Calculations on Ag substituting for Al (site 1 of 2) in D022 TaAl3 [I4/mmm] (1 in 27) with r2SCAN meta-GGA yield a substitution energy of 1.4 eV.
With rVV10, we obtain for Sb substituting for S (4-fold site) in Bi2OS2 [Cmme] (1 in 12) a substitution energy of 2.2 eV.
With r2SCAN meta-GGA, we obtain for an Al-for-In substitution in AgInSTe [I2$_1$2$_1$2$_1$, orthorhombic] (1-in-8 replacement) a substitution energy of -0.7 eV.
Calculations on a Bi-for-Sn substitution in Sn$_2$GeTe$_4$ [P-1, triclinic] (1-in-10 replacement) with DFT (PBEsol) yield a substitution energy of 0.1 eV.
Calculations on a Ge-for-P substitution in TaPO$_5$ [P4/nmm, tetragonal] (1-in-8 replacement) with PET-MAD-S 1.6+D3(BJ) (machine-learned potential) yield a substitution energy of 4.2 eV.
With rVV10, we obtain for a Br-for-Se substitution (6-fold site) in As$_8$Se$_3$ [R-3m, rhombohedral] (1-in-12 replacement) a substitution energy of -0.2 eV.
Calculations on a Ba-for-Rb substitution (7-fold site) in Rb$_2$LiAsO$_4$ [P2$_1$, monoclinic] (1-in-8 replacement) with r2SCAN+D4 (remark: doubtful: it includes the strain energy of another functional's geometry) yield a substitution energy of -0.3 eV.
Calculations on a Pb-for-Cd substitution in chalcopyrite CdGeAs$_2$ [I-42d, tetragonal] (1-in-8 replacement) with AM05 (remark: doubtful: it includes the strain energy of another functional's geometry) yield a substitution energy of 1.2 eV.
With HSE06 hybrid DFT, we obtain for a Ca-for-Pd substitution in PdCoO$_2$ delafossite (1-in-7 replacement) a substitution energy of -2.5 eV.
With AM05, we obtain for a Ru-for-In substitution (site 4 of 4) in In$_6$P$_5$As [Pmm2, orthorhombic] (1-in-12 replacement) (remark: doubtful: it includes the strain energy of another functional's geometry) a substitution energy of 1.9 eV.
With MACE-MPA-0 (machine-learned potential), we obtain for a Sb-for-Ge substitution (4-fold site) in GeS [Amm2, orthorhombic] (1-in-12 replacement) (remark: doubtful: it includes the strain energy of another functional's geometry) a substitution energy of 0.2 eV.
With r2SCAN meta-GGA, we obtain for a Hg-for-Al substitution (3-fold site) in D011 NiAl$_3$ (1-in-24 replacement) a substitution energy of 1.3 eV.
With r2SCAN meta-GGA, we obtain for a Bi-for-Nb substitution (12-fold site) in Nb$_5$Te$_4$ [I4/m, tetragonal] (1-in-15 replacement) a substitution energy of 2.1 eV.
Calculations on a Mg-for-Ti substitution (site 3 of 3) in Ti$_5$Ir$_3$ [P4/mmm, tetragonal] (1-in-20 replacement) with revTPSS (remark: doubtful: it includes the strain energy of another functional's geometry) yield a substitution energy of 1.4 eV.
Calculations on a Mn-for-Ru substitution in LaYRu$_4$ [F-43m, cubic] (1-in-16 replacement) with DFT (PBEsol) yield a substitution energy of -0.1 eV.
Calculations on the point defect I(Se) (site 3 of 4) in Mo3ReS4Se4 [P3m1] (1 out of 12) with rVV10 yield a substitution energy of 1.3 eV.
Calculations on a Ta-for-Ti substitution in cubic TiS$_2$ (1-in-16 replacement) with mBEEF (remark: doubtful: it includes the strain energy of another functional's geometry) yield a substitution energy of 0.9 eV.
Calculations on a Zn-for-Pd substitution in SrPdAgGe$_2$ [I-4m2, tetragonal] (1-in-5 replacement) with r2SCAN meta-GGA yield a substitution energy of 0.5 eV.
Calculations on a Se-for-Te substitution (site 1 of 2) in Sn$_5$Te$_6$ [C2/m, monoclinic] (1-in-18 replacement) with DFT (PBEsol) yield a substitution energy of -0.3 eV.
With r2SCAN meta-GGA, we obtain for Nb substituting for Mo in W2MoAl [Ama2] (1 in 8) a substitution energy of -0.1 eV.
With MACE-MPA-0 (machine-learned potential), we obtain for a Hf-for-Zr substitution in Sc$_4$ZrRh$_5$ [P4/mmm, tetragonal] (1-in-4 replacement) a substitution energy of -0.3 eV.
Calculations on a Br-for-S substitution in Cu$_2$HgSnS$_2$Se$_2$ [C2, monoclinic] (1-in-8 replacement) with DFT (PBEsol) yield a substitution energy of 0.4 eV.
With r2SCAN meta-GGA, we obtain for a Nb-for-Ti substitution in TiV [P4/nmm, tetragonal] (1-in-16 replacement) a substitution energy of -0.1 eV.
Calculations on a Si-for-Ga substitution in MgLaPd$_2$Ga [I-4m2, tetragonal] (1-in-5 replacement) with r2SCAN meta-GGA yield a substitution energy of 0.1 eV.
Calculations on a Sn-for-Mg substitution in post-perovskite MgGeO$_3$ [Cmcm, orthorhombic] (1-in-6 replacement) with HSE06 hybrid DFT (remark: doubtful: it includes the strain energy of another functional's geometry) yield a substitution energy of 5.9 eV.
With r2SCAN+rVV10, we obtain for a Pt-for-Si substitution in Nb$_3$Si$_2$ [P4/mbm, tetragonal] (1-in-12 replacement) a substitution energy of 0.1 eV.
Calculations on a Ga-for-Mg substitution (site 1 of 2) in Mg$_2$SiO$_4$ [P-3m1, trigonal] (1-in-12 replacement) with GAM yield a substitution energy of 3.3 eV.
With HSE06 hybrid DFT, we obtain for Na substituting for In (11-fold site) in Ni2In3 [P-3m1] (1 in 27) a substitution energy of 1.3 eV.
With MACE-MPA-0 (machine-learned potential), we obtain for an Ag-for-Ti substitution in α2-Ti$_3$Al (1-in-18 replacement) a substitution energy of 0.6 eV.
Calculations on an Al-for-Ga substitution (site 3 of 7) in Mg$_3$Ga$_{13}$ [Amm2, orthorhombic] (1-in-26 replacement) with WC (remark: doubtful: it includes the strain energy of another functional's geometry) yield a substitution energy of 0.1 eV.
Calculations on a Si-for-Al substitution (5-fold site) in Y$_3$Ag$_3$Al$_8$ [C2/m, monoclinic] (1-in-16 replacement) with r2SCAN+D3(BJ) yield a substitution energy of 0.2 eV.
With SevenNet-0 (machine-learned potential), we obtain for an Al-for-Si substitution in CuInSiO$_4$ [Imma, orthorhombic] (1-in-6 replacement) a substitution energy of -0.1 eV.